compound	symmetry	system	method	remark	result
barium scandium oxide Ba2Sc2O5	C2/c	H_O center (site 2 of 4), 1/20 substitution	r2SCAN+D3(BJ)-ATM	-	net spin magnetisation per cell 1 Bohr magnetons; maximum local spin moment 0.037 Bohr magnetons
lithium oxide LiO	P42/mnm	Mg_Li center, 1/16 substitution	PBEsol+SOC	-	net spin magnetisation per cell 1 Bohr magnetons; maximum local spin moment 0.396 Bohr magnetons; largest orbital moment magnitude on any atom 0.001 Bohr magnetons
magnesium actinium oxide MgAc2O4	I4/mmm	P_O center (next to 2 Mg), 1/20 substitution	DFT (PBEsol)	-	net spin magnetisation per cell 1 Bohr magnetons; maximum local spin moment 0.357 Bohr magnetons
ordered Cd0.5Zn0.5S0.125Se0.875	P3m1	V_Cd^0 center (site 4 of 4), supercell size: 48 atoms	r2SCAN+D3(BJ)-ATM	doubtful	net spin magnetisation per cell 0.190 Bohr magnetons; maximum local spin moment 0.041 Bohr magnetons
copper zinc tin oxide Cu2ZnSnO4	C2/m	Zn_Sn^0 center, supercell size: 32 atoms	r2SCAN meta-GGA	doubtful	net spin magnetisation per cell 2 Bohr magnetons; maximum local spin moment 0.229 Bohr magnetons
ordered Ga0.5Al0.5As0.875Sb0.125	Cm	V_As^0 center (site 3 of 7), supercell size: 32 atoms	DFT (PBEsol)	doubtful	net spin magnetisation per cell 0.444 Bohr magnetons; maximum local spin moment 0.075 Bohr magnetons
CrVO4-type AlPO4	-	V_P^0 center, supercell size: 48 atoms	r2SCAN meta-GGA	-	net spin magnetisation per cell 5 Bohr magnetons; maximum local spin moment 1.268 Bohr magnetons
β-MgMoO4	-	Ti_Mo center (site 1 of 2), 1/4 substitution	TASK	-	net spin magnetisation per cell 2 Bohr magnetons; maximum local spin moment 0.724 Bohr magnetons